Calculated properties

Crystal; Symmetry; Theory; Remark; Energy of the lowest non-ferromagnetic order relative to the ferromagnetic state [meV per magnetic atom]
TaW₂Mn₄B₄; I4/mmm; DFT (r2SCAN); -; 7
Cu₂MnHfS₄; Pmn2₁; r²SCAN+rVV10; -; -148.8
CrHf₃N₅; Cm; DFT (r2SCAN); -; -7
CuInO(AsO₄); P1̄; r²SCAN+rVV10; the magnetic order is undecided; -1
Co₂Ni₆Cu₂H₅; P3̄m1; DFT (r2SCAN); the magnetic order is undecided; -3
BaPbAc₂Ni₂Ru₂O₁₂; R3̄; DFT (r2SCAN); the magnetic order is undecided; -1
Y₂CoNi₉; Immm; DFT (r2SCAN); -; 185
Gd₄MgMnCr₂O₁₂; P1̄; r²SCAN+U; the magnetic order is undecided; -10